DFT results

At the r²SCAN with HSE06 band edges level, Mg2Au on AlP(001) (remark: this method failed its lab check) shows an electron barrier height of 0.73 eV and a hole barrier height of 1.53 eV.
According to r²SCAN+rVV10 with HSE06 band edges, orthorhombic MoO₃(100)/orthorhombic Bi₂SiO₅(100) has a barrier height for holes going from MoO₃ to Bi₂SiO₅ of -1.75 eV.
At the HSE level, TiSi(111)/Si(001) contact with P dopant atoms on interfacial Si sites (1.12×10¹⁴ cm⁻²) (remark: an idealized interface; the same calculation in r2SCAN failed its lab check) shows a site energy w.r.t. the main interface site (substitutional, bulk-like Si) of 1.27 eV, an E_rel (substitutional, Si atomic layer 3, main interface site = 0) of 0.49 eV, a relative energy (Si site in the 2nd atomic layer of TiSi vs. main interface site) of 0.00 eV and an E_rel (Si site, TiSi interior, main interface site = 0) of 0.36 eV.
According to r²SCAN, ScH₂ on a ZnSe(001) substrate has an interface energy of -0.52 J/m².
According to r²SCAN, amorphous SiO₂/largely crystalline HfO₂ with an oxide layer whose cations are 75% Li and 25% W (remark: a learned potential made the glass) has a threshold voltage shift ΔVth of -0.741 V, an added thickness of 1.747 angstrom and an excess energy per cation over the crystalline oxide of -0.553 eV.
According to r²SCAN+rVV10, the cubic La₂Hf₂O₇(110)/CaF2-type NiSi₂(110) interface (remark: this method missed its lab check) has an optical dielectric constant of the film along the surface normal of 4.34.
At the r²SCAN level, a film of Ti₃Tl on a-Al₂O₃ (remark: a learned potential made the glass; this method failed a lab check: effective work function on HfO₂) shows an effective work function of 3.884 eV.
At the r²SCAN+rVV10 with HSE06 band edges level, 1L-WS₂ contacted by VS₂ (remark: this method failed a lab check: a barrier's change between two contacts, against spectra) shows an electron barrier height of 1.608 eV and a hole barrier height of 0.459 eV.
According to r²SCAN+rVV10, the monoclinic Cu₆Sn₅(100)/cubic Ge(110) interface has a closest atomic contact across the interface of 2.38 angstrom and an interfacial dipole shift of 0.02 eV.
According to r²SCAN+rVV10 with HSE06 band edges, Ta(110) bonded to Sr-terminated SrZrO₃(010) has an electron barrier height of 0.77 eV.
According to r²SCAN+rVV10, C2/m Ni3Sn4(001) on P-6m2 MoC(10-10) has an ideal work of separation of 2.99 J/m², a closest atomic contact across the interface of 2.02 angstrom and a contact potential difference Φ(Ni₃Sn₄) − Φ(MoC) of -0.98 eV.
At the r²SCAN+rVV10 level, P21/m MoTe2(001) on P63/mmc InGaO3(10-12) shows a closest atomic contact across the interface of 2.94 angstrom and an interfacial dipole shift of -1.11 eV.
At the dielectric-dependent PBE0 level, the GaN–a-NbScO₄ interface (remark: a learned potential made the glass) shows a calculated insulator band gap of 5.532 eV.
At the r²SCAN+rVV10 with HSE06 band edges level, a B2 NdZn(110) contact to pyrochlore-type La₂Zr₂O₇(110) (remark: this method failed a lab check: a barrier's change between two metals on one substrate; 4f levels left out) shows an electron barrier height of 1.21 eV and a hole barrier height of 4.33 eV.
According to r²SCAN+rVV10, the zircon-type TaBO₄(110)/high-temperature BaSiO₃(001) interface has an ideal work of separation of 0.61 J/m², a closest atomic contact across the interface of 2.02 angstrom and an interfacial dipole shift of 2.22 eV.
At the r²SCAN with HSE06 band edges level, CoSi on a β-Ga₂O₃(100) substrate (remark: this method failed its lab check) shows an electron barrier height of -0.02 eV and a hole barrier height of 4.20 eV.
At the r²SCAN+rVV10 level, the monoclinic TiS₃(001)/rhombohedral ScAlCO(011̄2) interface shows an ideal work of separation of 0.53 J/m², a closest atomic contact across the interface of 2.49 angstrom and an interfacial dipole shift of 1.53 eV.
According to r²SCAN+rVV10, the cubic ScAl₃(100)/tetragonal ZnP₂(001) interface (remark: this method failed a lab check: work of separation) has an ideal work of separation of 1.21 J/m².
At the r²SCAN+rVV10 level, Pnnm PtGe2(101) on Pnnm CuSe2(101) shows an ideal work of separation of 1.34 J/m², a closest atomic contact across the interface of 2.52 angstrom and a contact potential difference Φ(PtGe₂) − Φ(CuSe₂) of -0.79 eV.
According to r²SCAN+rVV10 with HSE06 band edges, a cubic CoSi(110) contact to monoclinic As₂Se₃(010) (remark: this method failed a lab check: a barrier's change between two metals on one substrate) has an electron barrier height of 1.56 eV and a hole barrier height of 0.41 eV.
At the r²SCAN+rVV10 level, the α-CaF₂(111)/palmierite-type Ba₃P₂O₈(0001) interface shows an ideal work of separation of 0.27 J/m², a closest atomic contact across the interface of 2.73 angstrom and an interfacial dipole shift of 0.47 eV.
At the r²SCAN+rVV10 with HSE06 band edges level, a HfSeS/HfS₂ heterobilayer shows a barrier height for electrons going from HfS₂ to HfSeS of 0.145 eV.
According to r²SCAN+rVV10, 1L-MoSSe (Se side down) contacted by Mg(0001) has an energy per unit area to separate the interface into unrelaxed slabs of 0.504 J/m², a vertical distance between the monolayer and the surface of 2.803 angstrom, a WF of the contact of 3.848 eV and a vacuum-level shift ΔE_vac upon sheet adsorption of 1.090 eV.
According to r²SCAN+rVV10, the cubic SrMg(110)/cubic HfW₂(110) interface has an ideal work of separation of 2.35 J/m², a closest atomic contact across the interface of 2.83 angstrom and a contact potential difference Φ(SrMg) − Φ(HfW₂) of -0.92 eV.
At the r²SCAN+rVV10 level, the tetragonal CdSnP₂(110)/tetragonal AlInAs₂(100) [zincblende (110)] interface shows a work of separation W_sep of 1.75 J/m², a minimum atom–atom separation across the interface of 2.35 angstrom and a potential step due to the interface dipole of -0.04 eV.
At the r²SCAN+rVV10 level, Cmcm LaRh(111) on F-43m InAs(110) (remark: this method failed a lab check: work of separation) shows an ideal work of separation of 1.70 J/m².
At the r²SCAN+rVV10 level, the α-Co₂Si(100)/orthorhombic TaVO₅(100) interface shows a closest atomic contact across the interface of 1.69 angstrom and an interfacial dipole shift of -1.71 eV.
At the r²SCAN+rVV10 with HSE06 band edges level, Pnma Ni3B(011) on R3m GeTe(11-20) (remark: this method failed a lab check: a barrier's change between two metals on one substrate) shows an electron barrier height of 0.74 eV.
According to r²SCAN+rVV10 with HSE06 band edges, a hexagonal Be(0001) contact to orthorhombic SrGa₂Te₄(010) (remark: this method failed a lab check: a barrier's change between two metals on one substrate) has an electron barrier height of 0.29 eV and a hole barrier height of 0.55 eV.
At the r²SCAN+rVV10 level, 1L-SnSe contacted by CoSi₂(111) (remark: the sheet didn't stay whole) shows an energy per unit area to separate the interface into unrelaxed slabs of 1.034 J/m², a vertical distance between the monolayer and the surface of 2.433 angstrom, a WF of the contact of 5.291 eV and a vacuum-level shift ΔE_vac upon sheet adsorption of -0.850 eV.
At the r²SCAN with HSE06 band edges level, YAu on ZnTe(001) (remark: this method failed its lab check) shows an electron barrier height of 0.74 eV and a hole barrier height of 1.22 eV.
According to r²SCAN, a film of HfW on a-ZrO₂ (remark: a learned potential made the glass; this method failed a lab check: effective work function on HfO₂) has an effective work function of 3.693 eV.